Calculated properties

* Bi₂Mo₃O₁₂ (dibismuth trimolybdenum dodecaoxide) (P2₁/c, #14), N interstitial (Nᵢ): the study of a defect (r²SCAN, against HSE06's band edges) formation energy of the defect with the Fermi level at mid-gap, under growth conditions that favour it 3.96 eV, interstitial formation energy at mid-gap (elemental reference) 2.93 eV
* scheelite scandium vanadate, substitutional Ge impurity at the vanadium site (Ge_V): the study of a defect (r²SCAN, against HSE06's band edges, with one trapped carrier's self-interaction removed) formation energy of the defect with the Fermi level at mid-gap, under growth conditions that favour it 0.58 eV
* In2TiO5 (Pnma), Zn on In's site: the study of a defect (r²SCAN, against HSE06's band edges) formation energy of the defect with the Fermi level at mid-gap, under growth conditions that favour it 1.46 eV
* MgP₂ (Pna2₁, #33), substitutional Mo impurity at the P site (MoP): the study of a defect (r²SCAN, against HSE06's band edges) formation energy of the defect with the Fermi level at mid-gap, under growth conditions that favour it 5.05 eV, mid-gap defect formation energy minimised over sites and allowed chemical potentials 5.05 eV
* AgHg2AlS4 (I-42m), Cu on Hg's site: the study of a defect (r²SCAN, against HSE06's band edges) formation energy of the defect with the Fermi level at mid-gap, under growth conditions that favour it 0.40 eV
* Ba₃TaAs₃O (Pnma, #62), substitutional Sn impurity at the Ta site (SnTa): the study of a defect (r²SCAN+rVV10, against HSE06's band edges, with one trapped carrier's self-interaction removed) formation energy of the defect with the Fermi level at mid-gap, under growth conditions that favour it 1.01 eV, mid-gap defect formation energy minimised over sites and allowed chemical potentials 1.01 eV
* Tl₂Mg₃Cl₈ (C2/m, #12), substitutional S impurity at the Cl site (SCl): the study of a defect (r²SCAN+rVV10, against HSE06's band edges) formation energy of the defect with the Fermi level at mid-gap, under growth conditions that favour it 0.58 eV
* NiAs-type magnesium telluride (P6₃/mmc, #194), substitutional P impurity at the Te site (PTe): the study of a defect (r²SCAN+rVV10, against HSE06's band edges) formation energy of the defect with the Fermi level at mid-gap, under growth conditions that favour it 0.64 eV
* ordered Ge₀.₇₅Si₀.₂₅ (P4̄m2, #115), substitutional Ga impurity at the Si site (GaSi): the study of a defect (r²SCAN, against HSE06's band edges) formation energy of the defect with the Fermi level at mid-gap, under growth conditions that favour it -0.15 eV
* ordered In₀.₈₇₅Al₀.₁₂₅Sb (F4̄3m, #216), N interstitial (Nᵢ): the study of a defect (r²SCAN+rVV10, against HSE06's band edges) formation energy of the defect with the Fermi level at mid-gap, under growth conditions that favour it 4.82 eV, interstitial formation energy at mid-gap (elemental reference) 1.94 eV
* BiSb₃Te₆ (R3̄m, #166), I interstitial (Iᵢ): the study of a defect (r²SCAN+rVV10, against HSE06's band edges) formation energy of the defect with the Fermi level at mid-gap, under growth conditions that favour it 3.05 eV, interstitial formation energy at mid-gap (elemental reference) 1.99 eV
* Zr3TiO8 (I-42m), Sr on Zr's site: the study of a defect (r²SCAN, against HSE06's band edges, with one trapped carrier's self-interaction removed) formation energy of the defect with the Fermi level at mid-gap, under growth conditions that favour it 1.04 eV